DFT results

According to PBEsol, rhombohedral Na5AgAs2 (R-3m, #166) has a formation energy of -0.35 eV per atom.
According to rev-vdW-DF2, rhombohedral Sn2HfSiO6 (R3, #146) has an average volume per atom of 15.5 A^3/atom.